{"compound": "α-quartz silicon dioxide", "space_group": "P3₂21", "system": "Cu_Si center, spin state with total moment 4 μB for defect charge +1 and 3 μB for defect charge 0", "method": "HISS", "remark": "the same atoms are lower as another defect; a lower electronic state was found; the carrier changes its orbital on the way; such barriers missed their lab check, and real ones can be far lower", "nonradiative hole capture barrier in the Marcus approximation, charge state 0 before capture [eV]": 0.02}
{"compound": "hydrogen-passivated silicon (110) surface", "system": "reaction Si3H8(g) + H* → Si2H5* + SiH4(g) (exchange with a surface group; the molecule's Si atom gives one of its own H atoms to the leaving group, and takes the surface's) at a surface Si atom, lateral cell area of 1.25 nm²", "method": "HSE06-D3(BJ)//r2SCAN+rVV10", "remark": "not checked against measurements", "activation energy from the adsorbed state [eV]": 1.73, "apparent barrier referenced to separated reactants [eV]": 1.25, "reverse activation barrier measured from the adsorbed final state [eV]": 1.84, "overall energy barrier including desorption (largest rise from any state to a later one) [eV]": 1.73}